DFT results

Within r²SCAN shifted to the HSE06 gap, Rb3LiOsO4 [No. 15] is found to have a refractive index in the long-wavelength limit of 1.88, an ion-clamped dielectric constant of 3.55, a refractive index at 589 nm of 1.96, a long-wavelength Δn of 0.100, a birefringence at a wavelength of 589 nm of 0.099 and a photon energy at which the direct absorption coefficient reaches 1 μm⁻¹ of 2.21 eV.
Within r²SCAN+rVV10 shifted to the HSE06 gap, RbPaOSe2 [P21/m] is found to have a refractive index in the long-wavelength limit of 2.19, an ion-clamped dielectric constant of 4.81, a refractive index at 589 nm of 2.34, a long-wavelength Δn of 0.307, a birefringence at a wavelength of 589 nm of 0.418 and an Abbe number of 9.8.